Simulation summary

RPBE//rev-vdW-DF2 predicts that the reaction Al(C2H5)I2* → Al(C2H5)I* + I* on Al/Cu-terminated θ-CuAl2(101) (remark: this method puts whole depositions too far uphill) has a reaction energy (each species adsorbed separately) of -0.11 eV.

rev-vdW-DF2//r2SCAN+rVV10 predicts that the ligand transfer Cl* + Hacac → acac* + HCl, which hands acac to a top Hf atom (originally bonded to 4 O and 3 Cl) on chlorinated (-111)-oriented slab of monoclinic HfO2 with 9.2 × 10¹⁴ chlorine atoms per cm² (1.31 nm² cell) (remark: not checked against measurements; a far lower form of the product probably exists; includes the strain of a crowded layer) has a reaction energy (from the separated reactants to the separated products) of 0.32 eV, a reaction energy (from the separated reactants to the adsorbed products, before desorption) of -0.03 eV and a desorption energy of the gaseous product of 0.35 eV.

r2SCAN+rVV10 gives the reaction CH3* + H* → CH4(g) (recombinative desorption) at two neighbouring rebonded atoms at a step's foot (Ge-CH3 and Ge-H) on otherwise bare Si(001)-2×1 surface with rebonded SB-type steps (4.73 nm² cell) (remark: not checked against measurements; a structure isn't fully relaxed; the steps were kept buckled, though a level form with spins is lower in some methods) a reaction energy (to the adsorbed products, before desorption) of 1.11 eV.

rev-vdW-DF2 on r2SCAN+rVV10 geometries gives the reaction Si-C + H2S → Si-SH + H-C of one molecule with one Si-C bond in amorphous SiOC (9 at.% C, no H, modeled as Si42C10O64) (at one 1.94 Å bond picked for a low transition state, with the attacked Si bonded to 3 O and 1 C, and the leaving C to 4 Si at angles of 106°, 110° and 114° to the bond) (remark: the same calculation in r2SCAN+rVV10 missed its lab check on reaction energies; the glass is a bond-switching model) a reaction energy (from the free gas and the empty glass, negative if favourable) of -0.04 eV.